formula	space group	system	theory	surface energy [J/m²]
NaCl-type cerium antimonide	-	(1 1 0) slab, 13.3 Å film	PBEsol+SOC	1.1
RbMnVCl6	P312	(11-20) surface, 6.3 Å film	DFT (r2SCAN)	0.1